RbNaMg2F6 in R3; DFT-r2SCAN; magnetic moment 0.00 Bohr magnetons per atom
orthorhombic Ga₂PSCl in Pmn2₁; r2SCAN+D4; magnetic moment 0.00 Bohr magnetons per atom
cubic perovskite LiBaH₃; rev-vdW-DF2; magnetic moment 0.00 Bohr magnetons per atom
LuAgTe2 in I41/amd; r2SCAN+rVV10; magnetic moment 0.00 Bohr magnetons per atom
Hf2In5 in P4/mbm; r2SCAN+rVV10; magnetic moment 0.00 Bohr magnetons per atom
trigonal Bi₄SnSe₇ in P-3m1; r2SCAN+rVV10; magnetic moment 0.00 Bohr magnetons per atom
NaInGe2O6 in C2/c; DFT-HSE06; magnetic moment 0.00 Bohr magnetons per atom
monoclinic Li₂MgCl₄ in Pc; DFT-r2SCAN; magnetic moment 0.00 Bohr magnetons per atom